| Compound | System | Method | Remark | Result |
|---|---|---|---|---|
| NiSi(010) (clean surface, Pnma indexing, b = shortest axis) | O atom (bonded to C; O-C 1.19 Å; one of 2 alike) of intact adsorbed dicobalt hexacarbonyl tert-butylacetylene, surface coverage 0.44 nm⁻² | RPBE ΔSCF on r²SCAN+rVV10 geometries | its lab check passed, but had no case like this; the thin slab distorts; the surface is metastable, as it has a lower form; partly dissociated, with a bond stretched by over 18%; a bond of the surface opens | O 1s core-level binding energy (CLBE, Fermi-level reference, aligned to one measured peak) 530.77 eV |
| Si0.5Ge0.5(100), with OH on each dimer's Si and H on its Ge, on alternate sides of the row | O atom (bonded to Ru, and to Si of the surface; one of 2 alike) of intact adsorbed RuO4, coverage 0.82 per nm² | HSE06 ΔSCF on r²SCAN+rVV10 geometries | its lab check passed, but had no case like this; one random arrangement of the alloy; at best metastable, as a reacted form is lower; a bond of the surface opens; less sure, as electrons probably drifted into a level that the hole pulls down | O 1s BE (vs. E_vac of the adsorbate-free surface, one-point calibration to experiment) 534.99 eV |
| non-crystalline InGaZnO4 carrying 6.9 OH per nm² of surface | surface O atom (bonded to Ga and In, and to Ta of the adsorbate; 0.4 Å below the adsorbate-free surface's top heavy atom) beside the adsorbed product of the step O-H* + O-Ta(NtBu)(NEt2)2* → (O)2Ta(NtBu)(NEt2)* + HNEt2 (earlier: Ta(NtBu)(NEt2)3 binds at O-H and loses NEt2 as HNEt2), surface coverage 0.86 nm⁻² | r²SCAN ΔSCF on r²SCAN+rVV10 geometries | its lab check passed, but had no case like this; one small patch, and a learned potential made the glass; the surface is metastable, as it has a lower form; the product may have lower forms | O 1s BE (vs. E_vac of the adsorbate-free surface, one-point calibration to experiment) 535.10 eV; O 1s relative binding energy (substrate line set to zero) 0.55 eV; ΔBE_initial(O 1s) vs. substrate peak 0.35 eV; core-hole screening contribution to the O 1s BE shift relative to the substrate signal 0.20 eV |
| hydroxylated bixbyite Y2O3(111) substrate with 3.1 × 10¹⁴ bridging OH groups/cm² | surface O atom (bonded to H and 3 Y; 0.6 Å below the adsorbate-free surface's top heavy atom) beside reacted HCOOH (split into CHO2 (on Y) and H (on O)), surface coverage 0.52 nm⁻² | r²SCAN ΔSCF on r²SCAN+rVV10 geometries | its lab check passed, but had no case like this; other products may be lower | O 1s BE (vs. E_vac of the adsorbate-free surface, one-point calibration to experiment) 535.76 eV; O 1s relative binding energy (substrate line set to zero) 2.86 eV; ΔBE_initial(O 1s) vs. substrate peak 1.53 eV; core-hole screening contribution to the O 1s BE shift relative to the substrate signal 1.33 eV |
| NH-terminated TiN(111) (1 ML of NH on the sites of the next N layer) | O atom (in H2O, which has no bond to the surface; bonded to 2 H; accepting an H bond from N, donating an H bond to O) of reacted H2O2 (split into O (on Ti) and H2O (with no bond to the surface)), surface coverage 1.08 nm⁻² | RPBE ΔSCF on r²SCAN+rVV10 geometries | its lab check passed, but had no case like this; an idealized termination; other products may be lower; a charge-transfer final state, so the main line may lie higher | O 1s core-level binding energy (CLBE, Fermi-level reference, aligned to one measured peak) 532.97 eV |
| α-cristobalite SiO2(101) with 4.9 single silanols per nm² | surface O atom (bonded to H and Si, and to Hf of the adsorbate; level with the adsorbate-free surface's top heavy atom) beside the adsorbed product of the step O-Hf(NEt2)3* + H → O-Hf(NEt2)2* + HNEt2 (earlier: Hf(NEt2)4 binds at O-H and loses NEt2 as HNEt2), coverage 0.61 per nm² | r²SCAN ΔSCF on r²SCAN+rVV10 geometries | its lab check passed, but had no case like this; the product may have lower forms | O 1s BE (vs. E_vac of the adsorbate-free surface, one-point calibration to experiment) 538.83 eV; O 1s relative binding energy (substrate line set to zero) 0.86 eV; ΔBE_initial(O 1s) vs. substrate peak 0.87 eV; core-hole screening contribution to the O 1s BE shift relative to the substrate signal -0.01 eV |
| HfO2(-111) (monoclinic, hydroxylated, 2.3 terminal OH nm⁻² + 2.3 bridging OH nm⁻²) | surface O atom (bonded to 2 H and Hf; donating an H bond to O; 0.1 Å above the adsorbate-free surface's top heavy atom) beside intact adsorbed SnCl4, surface coverage 0.76 nm⁻² | HSE06 ΔSCF on r²SCAN+rVV10 geometries | its lab check passed, but had no case like this; a bond of the surface opens | O 1s BE (vs. E_vac of the adsorbate-free surface, one-point calibration to experiment) 538.85 eV; O 1s relative binding energy (substrate line set to zero) 3.65 eV |
| TiO2(101) (anatase, clean surface) | O atom (bonded to H and C, and to Ti of the surface) of intact adsorbed EtOH, surface coverage 0.86 nm⁻² | HSE06 ΔSCF on r²SCAN+rVV10 geometries | - | O 1s BE (vs. E_vac of the adsorbate-free surface, one-point calibration to experiment) 538.92 eV; O 1s relative binding energy (substrate line set to zero) 3.28 eV |
| bare α-Al2O3(0001) | surface O atom (bonded to 3 Al, and to Al of the adsorbate; 0.1 Å below the adsorbate-free surface's top heavy atom; one of 3 alike) beside intact adsorbed Al(NMe2)3, coverage 0.73 per nm² | PBEsol ΔSCF on r²SCAN+rVV10 geometries | its lab check passed, but had no case like this; partly dissociated, with a bond stretched by over 18% | O 1s BE (vs. E_vac of the adsorbate-free surface, one-point calibration to experiment) 536.17 eV; O 1s relative binding energy (substrate line set to zero) 0.71 eV |
| Ir(111) with a quarter monolayer of O adsorbed at fcc hollows in a (2×2) pattern | O atom (bonded to C, and to Ir of the surface) of intact adsorbed EtCOOH, surface coverage 0.98 nm⁻² | RPBE ΔSCF on r²SCAN+rVV10 geometries | its lab check passed, but had no case like this; at best metastable, as a reacted form is lower | O 1s core-level binding energy (CLBE, Fermi-level reference, aligned to one measured peak) 531.97 eV |
| hydroxylated wurtzite ZnO(0001), with 5.6 bridging OH per nm² | surface O atom (bonded to 2 H and Zn; donating 2 H bonds to O; 0.5 Å above the adsorbate-free surface's top heavy atom) beside reacted SiHMe3 (split into C3H9Si (on O) and H (on Zn)), coverage 0.92 per nm² | HSE06 ΔSCF on r²SCAN+rVV10 geometries | its lab check passed, but had no case like this; the slab has an unscreened polarization field; the slab's own field lowers the top's lines by roughly 0.2 eV against the substrate's; other products may be lower | O 1s BE (vs. E_vac of the adsorbate-free surface, one-point calibration to experiment) 536.08 eV; O 1s relative binding energy (substrate line set to zero) 2.97 eV |
| orthorhombic Hf0.5Zr0.5O2 capacitor with W(001) electrodes | O atom (bonded to 1 Hf at 2.04 Å and 2 Zr at 2.15 to 2.16 Å; 3.3 Å from the defect's centre; 3.6 Å into the orthorhombic Hf0.5Zr0.5O2 from the electrode's outer plane that the polarization points towards) at an O vacancy (2.0 Å into the orthorhombic Hf0.5Zr0.5O2 from the electrode's outer plane that the polarization points towards) in a stack | PBEsol ΔSCF on r²SCAN geometries | atoms' shifts narrowly missed their lab check; one small model of the interface; the oxide's binding energies are probably too high | O 1s XPS peak position in binding energy (EF = 0, calibrated to one measured peak) 530.90 eV |
| hydroxylated monoclinic ZrO2(-111), with 2.3 terminal OH, 2.3 bridging OH and 2.3 H2O per nm² | surface O atom (bonded to H and Zr, and to Zn of the adsorbate; 0.3 Å below the adsorbate-free surface's top heavy atom) beside the adsorbed product of the step O-H* + ZnEt2 → O-ZnEt* + C2H6, coverage 0.75 per nm² | HSE06 ΔSCF on r²SCAN+rVV10 geometries | its lab check passed, but had no case like this; the product may have lower forms | O 1s BE (vs. E_vac of the adsorbate-free surface, one-point calibration to experiment) 536.21 eV; O 1s relative binding energy (substrate line set to zero) 1.71 eV |
| non-crystalline Ta2O5 carrying 4.7 OH per nm² of surface | surface O atom (bonded to 2 Ta, and to Al of the adsorbate; 2.2 Å below the adsorbate-free surface's top heavy atom) beside the adsorbed product of the step O-H* + O-AlMe(OiPr)* → (O)2Al(OiPr)* + CH4 (earlier: AlMe2(OiPr) monomer binds at O-H and loses Me as CH4), surface coverage 0.79 nm⁻² | PBEsol ΔSCF on r²SCAN+rVV10 geometries | its lab check passed, but had no case like this; one small patch, and a learned potential made the glass; the surface is metastable, as it has a lower form; the product may have lower forms | O 1s BE (vs. E_vac of the adsorbate-free surface, one-point calibration to experiment) 535.63 eV; O 1s relative binding energy (substrate line set to zero) 0.28 eV |
| o-phase Hf0.5Zr0.5O2 MIM stack (TiN(111) electrodes, O excess of 5.6 atoms nm⁻²) | O atom (bonded to 2 Hf at 2.01 to 2.63 Å, 1 Zr at 2.13 Å and 1 La at 2.26 Å; bonded to the added La; 4.0 Å into the orthorhombic Hf0.5Zr0.5O2 from the electrode's outer plane that the polarization points away from) at La on Zr's site (2.9 Å into the orthorhombic Hf0.5Zr0.5O2 from the electrode's outer plane that the polarization points away from) in a stack | PBEsol ΔSCF on r²SCAN geometries | atoms' shifts narrowly missed their lab check; one small model of the interface; the oxide has a head-to-head domain wall; the oxide's binding energies are probably too high | O 1s XPS peak position in binding energy (EF = 0, calibrated to one measured peak) 531.14 eV |
| clean h-La2O3(0001) surface | surface O atom (bonded to H and 3 La; donating an H bond to Cl; 0.4 Å above the adsorbate-free surface's top heavy atom) beside reacted HCl (split into Cl (on La) and H (on O)), surface coverage 0.83 nm⁻² | r²SCAN ΔSCF on r²SCAN+rVV10 geometries | its lab check passed, but had no case like this; other products may be lower; a little less sure, as it converged slowly | O 1s BE (vs. E_vac of the adsorbate-free surface, one-point calibration to experiment) 535.68 eV |
| TiN(001)/a-Al2O3/TiN(001) (+5.2 O/nm²) | added O atom (bonded to 1 Al at 1.70 Å and 1 Ti at 1.75 Å with an angle of 119°; 1.7 Å into the amorphous Al2O3 from the electrode's outer plane) at interstitial O (1.7 Å into the amorphous Al2O3 from the electrode's outer plane) in a stack | r²SCAN ΔSCF | atoms' shifts narrowly missed their lab check; one small model of the interface; the stack has a lower, rebuilt form; includes a wider rearrangement of the stack; atoms move off their sites; the oxide's binding energies are probably too high | O 1s XPS peak position in binding energy (EF = 0, calibrated to one measured peak) 529.68 eV |
| bare, unpassivated (10-10) GaN | O atom (in C3H7O; bonded to C, and to Ga of the surface) of reacted iPrOH (split into C3H7O (on Ga) and H (on N)), surface coverage 1.01 nm⁻² | HSE06 ΔSCF on r²SCAN+rVV10 geometries | its lab check passed, but had no case like this; other products may be lower | O 1s BE (vs. E_vac of the adsorbate-free surface, one-point calibration to experiment) 535.17 eV |
| adsorbate-free W (110) facet | O atom (in C11H10Co2O5; bonded to C, and to 3 W of the surface) of the adsorbed product of the step CCTBA → CO* + C11H10Co2O5* (CCTBA dissociates at its Co-C bond), surface coverage 0.88 nm⁻² | PBEsol ΔSCF on r²SCAN+rVV10 geometries | its lab check passed, but had no case like this; the product may have lower forms | O 1s core-level binding energy (CLBE, Fermi-level reference, aligned to one measured peak) 532.31 eV |
| bare (111) slab of bixbyite-phase In2O3 | O atom (bonded to H and C) of intact adsorbed HCOOH, surface coverage 0.56 nm⁻² | PBEsol ΔSCF on r²SCAN+rVV10 geometries | at best metastable, as a reacted form is lower; a bond of the surface opens | O 1s BE (vs. E_vac of the adsorbate-free surface, one-point calibration to experiment) 537.26 eV; O 1s relative binding energy (substrate line set to zero) 2.15 eV |
| bare In0.5Ga0.5As(110) | O atom (bonded to O, and to As of the surface) of intact adsorbed O2, coverage 0.69 per nm² | HSE06 ΔSCF on r²SCAN+rVV10 geometries | its lab check passed, but had no case like this; the alloy is an ordered stand-in; a bond of the surface opens; less sure, as electrons probably drifted into a level that the hole pulls down | O 1s BE (vs. E_vac of the adsorbate-free surface, one-point calibration to experiment) 536.59 eV |
| adsorbate-free Pt (111) facet | O atom (bonded to H and C) of intact adsorbed acetic acid, surface coverage 0.94 nm⁻² | r²SCAN ΔSCF on r²SCAN+rVV10 geometries | - | O 1s core-level binding energy (CLBE, Fermi-level reference, aligned to one measured peak) 533.01 eV |
| Si(100)(2×1) with 0.5 ML OH and 0.5 ML H paired on each dimer, with OH confined to one side of the row | surface O atom (bonded to H, and to Si of the adsorbate; donating an H bond to O; 1.4 Å above the adsorbate-free surface's top heavy atom) beside reacted SiF2 (turned into F2HOSi (with OH from the slab, on Si)), surface coverage 0.85 nm⁻² | r²SCAN ΔSCF on r²SCAN+rVV10 geometries | its lab check passed, but had no case like this; the surface is metastable, as it has a lower form; other products may be lower | O 1s BE (vs. E_vac of the adsorbate-free surface, one-point calibration to experiment) 536.74 eV |
| TiN(001)/a-SiO2/TiN(001) (+1.7 O/nm²) | O atom (bonded to 1 Si at 1.62 Å and 1 Ti at 1.88 Å with an angle of 95°; bonded to the added Ti; 4.0 Å into the amorphous SiO2 from the electrode's outer plane) at Ti on Si's site (2.1 Å into the amorphous SiO2 from the electrode's outer plane) in a stack | r²SCAN ΔSCF | atoms' shifts narrowly missed their lab check; one small model of the interface; the oxide's binding energies are probably too high | O 1s XPS peak position in binding energy (EF = 0, calibrated to one measured peak) 530.51 eV |